Simulation summary

| Compound | System | Functional | Remark | σ_ion (total, electron impact, 70 eV) [Å²] | σ_ion (total, electron impact, 100 eV) [Å²] | σ_ion (total, electron impact, 200 eV) [Å²] | σ_ion (total, electron impact, 500 eV) [Å²] | σ_ion (total, electron impact, 1000 eV) [Å²] |
|---|---|---|---|---|---|---|---|---|
| gaseous HfCpMe3 | name: (cyclopentadienyl)trimethylhafnium | binary-encounter-Bethe (BEB) theory on Hartree-Fock orbitals with an ωB97M-V threshold | not checked against measurements; Hartree-Fock's electronic state may differ from DFT's | 24.1 | 23.3 | 18.3 | 10.7 | 6.46 |
| gaseous Pd(PF3)2 | name: bis(trifluorophosphine)palladium | binary-encounter-Bethe (BEB) theory on Hartree-Fock orbitals with an ωB97M-V threshold | not checked against measurements; Hartree-Fock's electronic state may differ from DFT's | 14.3 | 15.2 | 13.7 | 8.97 | 5.69 |
| gaseous Ga(NH2) | name: amidogallium | binary-encounter-Bethe (BEB) theory on Hartree-Fock orbitals with an ωB97M-V threshold | not checked against measurements | 5.89 | 5.70 | 4.63 | 2.90 | 1.85 |
| gaseous SnClI | name: chloroiodotin | binary-encounter-Bethe (BEB) theory on Hartree-Fock orbitals with an ωB97M-V threshold | not checked against measurements | 12.4 | 11.3 | 8.24 | 4.51 | 2.66 |
| gaseous WH3 | name: tungsten trihydride | binary-encounter-Bethe (BEB) theory on Hartree-Fock orbitals with an ωB97M-V threshold | not checked against measurements; Hartree-Fock's electronic state may differ from DFT's | 7.01 | 6.61 | 5.07 | 2.91 | 1.75 |
| gaseous MoS2 | name: molybdenum disulfide | binary-encounter-Bethe (BEB) theory on Hartree-Fock orbitals with an ωB97M-V threshold | not checked against measurements; its ionization threshold is unsure; Hartree-Fock's electronic state may differ from DFT's | 12.1 | 11.4 | 8.65 | 4.93 | 2.95 |
| gaseous ZrCl2(NH2)2 | name: diamidodichlorozirconium | binary-encounter-Bethe (BEB) theory on Hartree-Fock orbitals with an ωB97M-V threshold | not checked against measurements; Hartree-Fock's electronic state may differ from DFT's | 15.0 | 14.6 | 11.6 | 6.82 | 4.13 |
| gaseous Ph | name: phenyl radical | binary-encounter-Bethe (BEB) theory on Hartree-Fock orbitals with an ωB97M-V threshold | not checked against measurements | 12.2 | 11.9 | 9.44 | 5.54 | 3.36 |
| gaseous AsH2Br | name: bromoarsine | binary-encounter-Bethe (BEB) theory on Hartree-Fock orbitals with an ωB97M-V threshold | not checked against measurements | 8.71 | 8.06 | 5.93 | 3.28 | 1.94 |
| gaseous In(MeCp) | name: (methylcyclopentadienyl)indium | binary-encounter-Bethe (BEB) theory on Hartree-Fock orbitals with an ωB97M-V threshold | not checked against measurements | 18.1 | 17.5 | 13.8 | 8.21 | 5.01 |
| gaseous BMe2(iPr) | name: isopropyldimethylborane | binary-encounter-Bethe (BEB) theory on Hartree-Fock orbitals with an ωB97M-V threshold | not checked against measurements | 15.9 | 15.5 | 12.2 | 7.09 | 4.28 |
| gaseous RhMeCl | name: chloro(methyl)rhodium | binary-encounter-Bethe (BEB) theory on Hartree-Fock orbitals with an ωB97M-V threshold | not checked against measurements; Hartree-Fock's electronic state may differ from DFT's | 11.9 | 11.6 | 9.35 | 5.56 | 3.38 |